First-principles data

Task: estimate the r2SCAN result for monoclinic Sc2Mn3Ru(20-1) surface (C2/m) (terminated by a half layer of Mn, with Sc beneath).
Answer: direction-averaged surface stress (tensile positive) 1.4 N/m

Task: estimate the r2SCAN result for the (001) surface of CuSeO4 (P21/m) (ending in O (out of SeO) over Se (out of SeO) and 2 O).
Answer: direction-averaged surface stress (tensile positive) 0.8 N/m

Task: estimate the r2SCAN result for tetragonal NdRh2Si2(101) surface (I4/mmm) (terminated by a half layer of Nd, with Rh beneath).
Answer: direction-averaged surface stress (tensile positive) 1.0 N/m

Task: estimate the r2SCAN result for orthorhombic Sr2RhO3(101) surface (Immm) (Sr-terminated, with O beneath).
Answer: direction-averaged surface stress (tensile positive) 0.4 N/m